CaBi$_{2}$Te$_{4}$ [R$\bar{3}$m] was studied in r2SCAN+rVV10, where its magnetic moment equals 0.00 μB/atom.
Within DFT (r2SCAN), PtCu$_{7}$ [Fm$\bar{3}$m] is found to have a magnetic moment of 0.00 μB/atom.
Within r2SCAN+rVV10, CsCl-type LuCu is found to have a magnetic moment of 0.00 μB/atom.
LiCuTe [F$\bar{4}$3m] was studied in DFT (r2SCAN), where its magnetic moment equals 0.00 μB/atom.
Sm12Ni27Sb20 [Pmm2] was studied in r2SCAN+rVV10 (remark: 4f moments left out), where its magnetic moment equals 0.00 μB/atom.
Within r2SCAN+D4, BiTe$_{2}$ [P$\bar{3}$m1] is found to have a magnetic moment of 0.00 μB/atom.
CuCoTe$_{2}$ [P$\bar{3}$m1] was studied in DFT (r2SCAN), where its magnetic moment equals 0.00 μB/atom.
Within hybrid DFT (HSE06), Al$_{2}$GeO$_{5}$ [C2/c] is found to have a magnetic moment of 0.00 μB/atom.
Within hybrid DFT (HSE06), indium sulfide iodide [Pbca] is found to have a magnetic moment of 0.00 μB/atom.
Within DFT (r2SCAN), Li2SrPbV2O8 [P-4] is found to have a magnetic moment of 0.00 μB/atom.
LiCa2AlSi2 [Ibam] was studied in DFT (PBEsol), where its magnetic moment equals 0.00 μB/atom.
Mo2N [Cmcm] was studied in DFT (r2SCAN), where its magnetic moment equals 0.00 μB/atom.
Within DFT (r2SCAN), Rh$_{3}$Cu$_{2}$Al$_{5}$ [R$\bar{3}$m] is found to have a magnetic moment of 0.00 μB/atom.
Within DFT (r2SCAN), V3GaC2 [P63/mmc] is found to have a magnetic moment of 0.00 μB/atom.
W$_{2}$Re$_{2}$CN [P$\bar{6}$m2] was studied in DFT (r2SCAN), where its magnetic moment equals 0.00 μB/atom.
Within DFT (r2SCAN), V$_{3}$WRe [I4mm] is found to have a magnetic moment of 0.00 μB/atom.
Rb$_{2}$PbGe [C2] was studied in r2SCAN+rVV10, where its magnetic moment equals 0.00 μB/atom.
Cd7ZnTe8 [F-43m] was studied in r2SCAN+rVV10, where its magnetic moment equals 0.00 μB/atom.
Ba3O2 [P4/nmm] was studied in rev-vdW-DF2, where its magnetic moment equals 0.00 μB/atom.
Within hybrid DFT (HSE06), Mg$_{7}$Ge$_{2}$Bi$_{2}$ [R$\bar{3}$m] is found to have a magnetic moment of 0.00 μB/atom.
Within r2SCAN+U+rVV10, Cu(CO)(N2)(BF4) [Cm] is found to have a magnetic moment of 0.00 μB/atom.
Cu$_{2}$Ti$_{2}$GeO$_{8}$ [C2/m] was studied in r2SCAN+U, where its magnetic moment equals 0.00 μB/atom.
ZnMnS$_{2}$ [I$\bar{4}$2d] was studied in hybrid DFT (HSE06), where its magnetic moment equals 0.00 μB/atom.
Within DFT (r2SCAN), Zr$_{3}$S$_{4}$ [Pm$\bar{3}$m] is found to have a magnetic moment of 0.00 μB/atom.
Within r2SCAN+rVV10, Sc$_{5}$Bi$_{4}$Te [I4/m] is found to have a magnetic moment of 0.00 μB/atom.
Ba$_{3}$Pb$_{3}$Ti$_{5}$SnO$_{18}$ [Cm] was studied in DFT (r2SCAN), where its magnetic moment equals 0.00 μB/atom.
Within r2SCAN+rVV10, MoNS [R$\bar{3}$m] is found to have a magnetic moment of 0.00 μB/atom.
aluminum niobate [I4$_{1}$md] was studied in DFT (r2SCAN), where its magnetic moment equals 0.00 μB/atom.
Within DFT (r2SCAN), bismuth triborate [P2$_{1}$] is found to have a magnetic moment of 0.00 μB/atom.
Re$_{2}$Os$_{4}$Ir [P6$_{3}$/mmc] was studied in DFT (r2SCAN), where its magnetic moment equals 0.00 μB/atom.
Within DFT (r2SCAN), β-B2O3 [Cmc21] is found to have a magnetic moment of 0.00 μB/atom.
WIrB4 [Pmma] was studied in DFT (r2SCAN), where its magnetic moment equals 0.00 μB/atom.